[r2SCAN+rVV10] wurtzite-phase Al₀.₆₇Sc₀.₃₃N(0001) layer between two molybdenum (110) contacts held at the same potential, 8 cation planes thick, ordered alloy with zigzag chains of the rarer cation, bcc Mo strained to fit the film, single domain, with Ga in place of all the outermost cations at its top interface, polarized toward the top interface (remark: not checked against measurements): mid-film out-of-plane polarization as a fraction of the bulk value = 105 %